Simulation summary

* WReSe4 in P-6m2, No. 187: r²SCAN+rVV10 density of states N(E) averaged over approximately E_F ± 0.2 eV 0.372 states/eV per atom, spin polarization around the Fermi energy 63.54 %, largest on-site spin moment 0.820 μ_B
* Ge3Si2C3 in Pm, No. 6, +2.4% equibiaxial strain in (100), other strain components zero: DFT-PBEsol (remark: doubtful) energy relative to the unstrained structure 13.88 meV per atom
* TiSiO4 in Cmmm: DFT-PBE electron effective mass m* 0.83 m0
* Cd3SeTe2 in I-4m2, No. 119, at p = 4.5 GPa: DFT-HSE06 theoretical electronic band gap 1.5 eV
* CoAuAg2 in Pmm2, No. 25: PET-OMat-S (machine-learned potential) volume per atom 16 Å³ per atom
* hexagonal zinc selenide: DFT-PBE (remark: doubtful) orientationally averaged electronic relative permittivity ε_r,∞ 7.179, directionally averaged long-wavelength refractive index 2.679 [expt.: ZnSe (F-43m): electronic permittivity = 5.7, refractive index = 2.41 (infrared)]
* Cu3Au-type TaIr3: DFT-r2SCAN bulk modulus 352 GPa
* ordered Mg0.75Zn0.25Se in P-43m, No. 215, keeping the ZnCd3Se4 lattice: PET-OMat-S (machine-learned potential) Hill shear modulus 18.90 GPa, isotropic Young's modulus in the Voigt–Reuss–Hill (VRH) scheme 47.70 GPa, elastic modulus C11 50.30 GPa, elastic modulus C12 24.88 GPa, elastic modulus C44 24.66 GPa, Poisson's ratio (Hill) 0.262